DFT results

compound  symmetry  case  theory  remark  result
methylated silica glass (SiCOH) with three Si atoms for every two methyl groups (simulation cell Si27C18O45H54)  -  reaction Si-O + HBr → Si-Br + H-O of one molecule with one Si-O bond, prior to gas exposure, at one typical 1.61 Å bond between the Si to be attacked (bound to 4 O) and the leaving O (bound to 2 Si, bond angle 145°)  r2SCAN+rVV10  the glass is a bond-switching model  Bader atomic charge Q of the attacked silicon centre 3.27 e; q_Bader(leaving O) -1.64 e
AlMe3 adsorbed on α-quartz SiO2(0001) with 9.7 F per nm²  -  molecular adsorption, coverage 0.70 nm⁻²  rev-vdW-DF2//r2SCAN+rVV10  not checked against measurements; counts from the monomer, though the vapour can be largely dimers; at best metastable, as a reacted form is lower in r2SCAN+rVV10  adsorption energy, negative when adsorption is favourable -0.36 eV
Al(CH3)3Cl on the Al-terminated (110) surface of Al3Ti  -  -  optB88-vdW//rev-vdW-DF2  the same calculation in rev-vdW-DF2 missed its lab check  formation energy w.r.t. Al(s) + CH4(g) + HCl(g) + H2(g) -0.43 eV
transition state for diffusion of O into the Al-terminated γ-TiAl(110) surface  -  indices of the four-atom cell, the most weakly bound atom of an adsorbed layer of 4.4 O atoms/nm² (3 per cell), with the others left on the surface, between its most stable site up to 2.15 Å deep and that 2.15 to 5 Å deep  rev-vdW-DF2  -  maximal host-lattice displacement u_max produced jointly by all O atoms in the cell 0.59 angstrom; lattice distortion energy of the host per cell, induced by all O atoms together 1.21 eV
tetragonal W5Si3  I4/mcm, tetragonal  Si(W) center, Wyckoff multiplicity 4, site symmetry -42m  RPBE + dilute-defect thermodynamics with r2SCAN vibrations  not checked against measurements  log10 ceq (per lattice site) at 400 °C, stoichiometric composition -9.1; log10 ceq (per lattice site) at 400 °C, Si-rich by 0.2 at.% -5.7; log10 ceq (per lattice site) at 400 °C, W-rich by 0.2 at.% -10.4
bare Pnma-NiSi(010) (b < a, c)  -  reaction SiMe3(NMe2) → SiMe3* + NMe2* (SiMe3(NMe2) = (dimethylamino)trimethylsilane), in-plane cell area 1.13 nm²  rev-vdW-DF2//r2SCAN+rVV10  r2SCAN+rVV10 missed its lab check on barriers; the slab has a lower form  activation barrier from the adsorbed state 0.94 eV; TS energy relative to separated reactants -0.34 eV
cubic TiN  Fm-3m, cubic  (110) biaxial tension, equal in-plane strains, zero out-of-plane normal stress  r2SCAN  run without spin, though a magnetic state lies lower at the highest stress; past the first instability in r2SCAN  out-of-plane strain at 22% biaxial strain -7.9 %; out-of-plane strain at 24% biaxial strain -8.6 %; out-of-plane strain at 26% biaxial strain -9.6 %; out-of-plane strain at 28% biaxial strain -11.0 %
wurtzite AlN  -  P(Al) center, charge 0, atom: Al with 5 N at 1.94 to 2.06 Å, 4.8 Å from the defect  PBEsol ΔSCF on r2SCAN geometries  such values missed their lab check, which had only other elements  Al 2p core-electron binding energy shift (ΔCEBE) relative to the pristine lattice -0.40 eV